First-principles data

compound & case & theory & remark & lower limit of log10 of the uptake rate on W(110) over that on Si3N4 (250 °C) & lower limit of log10 of the uptake rate on W(110) over that on Si3N4 (400 °C) & lower limit of log10 of the uptake rate on W(110) over that on Si3N4 (550 °C) & upper limit of log10 of the uptake rate on W(110) over that on Si3N4 (250 °C) & upper limit of log10 of the uptake rate on W(110) over that on Si3N4 (400 °C) & upper limit of log10 of the uptake rate on W(110) over that on Si3N4 (550 °C) \\
\hline
bare W(110) versus amorphous Si3N4 with 4.3 NH2 and 4.3 NH per nm² & initial uptake of MoCl5 after the inhibitor thiophene (100 Pa; a full layer wherever it stays), precursor at 10 Pa & transition-state theory on rev-vdW-DF2//r2SCAN+rVV10 (no better than guessing on published processes) & this method missed its lab check on sticking probabilities; first steps on ideal surfaces, not a film's selectivity; one patch of a glass that a learned potential made; the limits are for a further step that takes 1 s or no time; the slab has a lower form; this approach missed its lab check on selectivity; uptake on Si3N4 may be too high; uptake on W(110) is rough & -3.3 & -6.0 & -8.2 & 0.0 & 0.5 & 1.4 \\